## Ti₇AlN₈ in Fm-3m
DFT (r2SCAN) results
absorption cross section per unit volume of a small sphere in water from 400 to 700 nm: 42 μm²/μm³
absorption cross section per unit volume of a small sphere in water from 700 to 1350 nm: 3.0 μm²/μm³

## NiRh2Ir2 in Immm
DFT (r2SCAN) results
absorption cross section per unit volume of a small sphere in water from 400 to 700 nm: 7.0 μm²/μm³
absorption cross section per unit volume of a small sphere in water from 700 to 1350 nm: 1.7 μm²/μm³